First-principles data

r2SCAN meta-GGA gives Mn2V2O7 [P-1] a unit-cell edge length a of 4.994 Å, a lattice parameter b of 5.405 Å and a cell parameter along the c axis of 5.405 Å. r2SCAN meta-GGA predicts that a slab model of the (100) surface of HfNb2Si2 (~10 Å thick, indexed on the ordered crystal's axes, outermost Nb replaced by Ta) has a mean density of states in a window of roughly ±0.2 eV centred on E_F of 0.614 states/eV per atom. AM05 predicts that RhCoZnAl [F-43m] has a mean density of states in a window of roughly ±0.4 eV centred on E_F of 0.666 states/eV per atom. r2SCAN meta-GGA predicts that MgZrRhZn(110) surface [F-43m] (film 6.8 angstroms in thickness) has a mean NN distance of 2.700 Å, a height difference between the highest and lowest nuclei in the film of 4.852 Å and a shortest interatomic contact of 2.615 Å.